DFT results

When SiB4N5 [Cm] (no spin) is calculated with PBE, the density ρ is 1.97 g cm⁻³ and the cohesive energy is 6.70 eV/atom.
When OH2SeCl2 [P-1] is calculated with r2SCAN+D4, the density ρ is 2.59 g cm⁻³.
When CoFeP$_{2}$W$_{2}$ [#26] is calculated with PBE, the density ρ is 12.36 g cm⁻³, the decomposition energy (negative if stable) is 0 meV atom⁻¹, the cohesive energy is 6.07 eV/atom and the density of states at the Fermi energy is 0.85 per eV per atom.
We ran r2SCAN+D4 on BiI$_{3}$Li$_{4}$Se$_{2}$ [#166] and found that its density ρ is 5.06 g cm⁻³ and its decomposition energy (negative if stable) is 11 meV atom⁻¹.
When CaCs$_{2}$ISb [#129] is calculated with optB86b-vdW, the density ρ is 3.85 g cm⁻³ and the decomposition energy (negative if stable) is 43 meV atom⁻¹.
When Ca3Fe2O5I2 [I4/mmm] is calculated with r²SCAN, the density ρ is 4.43 g cm⁻³, the decomposition energy (negative if stable) is 30 meV atom⁻¹ and the cohesive energy is 4.94 eV/atom.
When LiNaO [#129] is calculated with r²SCAN, the density ρ is 2.57 g cm⁻³, the decomposition energy (negative if stable) is 8 meV atom⁻¹ and the cohesive energy is 3.49 eV/atom.
We ran r²SCAN on perovskite KO$_{3}$Ta and found that its density ρ is 7.01 g cm⁻³, its decomposition energy (negative if stable) is -86 meV atom⁻¹ and its cohesive energy is 6.39 eV/atom. Measurements on it find a density of 7.013 g/cm³ (perovskite type, X-ray cell volume).
We ran r2SCAN+rVV10 on BiLuO$_{3}$ [#62] and found that its density ρ is 10.07 g cm⁻³, its decomposition energy (negative if stable) is 26 meV atom⁻¹ and its cohesive energy is 5.74 eV/atom.
We ran r²SCAN on Al$_{5}$H$_{4}$La$_{4}$Si$_{3}$ [#25] and found that its density ρ is 4.56 g cm⁻³, its decomposition energy (negative if stable) is 47 meV atom⁻¹, its cohesive energy is 4.12 eV/atom and its density of states at the Fermi energy is 0.41 per eV per atom.
We ran r2SCAN+rVV10 on Mg3PoSe2 [Cc] and found that its density ρ is 4.19 g cm⁻³, its decomposition energy (negative if stable) is 35 meV atom⁻¹ and its cohesive energy is 3.41 eV/atom.
When Au$_{6}$Br$_{2}$S [#25] is calculated with r2SCAN+rVV10, the density ρ is 10.81 g cm⁻³ and the cohesive energy is 3.22 eV/atom.
When AcBiFe$_{2}$O$_{6}$ [#44] is calculated with r2SCAN+U, the density ρ is 8.36 g cm⁻³ and the decomposition energy (negative if stable) is 10 meV atom⁻¹.
We ran r²SCAN on Ga$_{4}$LiY [#187] and found that its density ρ is 5.63 g cm⁻³, its decomposition energy (negative if stable) is -43 meV atom⁻¹, its cohesive energy is 3.41 eV/atom and its density of states at the Fermi energy is 0.07 per eV per atom.
When PaOF3 [Immm] is calculated with r2SCAN+rVV10, the density ρ is 6.61 g cm⁻³ and the cohesive energy is 6.37 eV/atom.
When AsMn$_{2}$NaTe [#156] is calculated with r2SCAN+rVV10, the density ρ is 4.65 g cm⁻³ and the cohesive energy is 3.36 eV/atom.